We ran r2SCAN + T-matrix and Boltzmann transport on the Li_i defect in zinc-blende CSi ([defect] = 1×10²⁰ cm⁻³, q = +1, ignoring scattering from mobile carriers) (remark: this method missed its lab check on dopants that give free carriers; the defect's scattering is probably a little low; may not be converged in the phonon mesh) and found that its κ_lat(200 K) is 683 W/mK, its κ_lat(400 K) is 280 W/mK and its κ_lat(600 K) is 179 W/mK.